Simulation summary

Q: What does DFT-PBEsol give for SnPtBa [P$\bar{6}$m2]?
A: The average volume per atom is 29.0 Å3/atom.

Task: estimate the DFT-PBEsol result for MoTa$_3$O$_6$ [R3] (under uniaxial strain of +1% in the [0001] direction).
Answer: average volume per atom 11.2 Å3/atom

Task: estimate the PET-OMat-S (machine-learned potential) result for Ag4CuNiSn2 [Pm].
Answer: average volume per atom 17.6 Å3/atom

Q: What does CHGNet 0.3.0 (machine-learned potential) give for SnIn$_2$CuO$_6$ [P$\bar{6}$m2] (under biaxial strain of +0.5% in the (0001) plane)?
A: The E$_{strained}$ − E$_{unstrained}$ is 0.386 meV/atom and the average in-plane stress (tensile positive) is 0.986 GPa.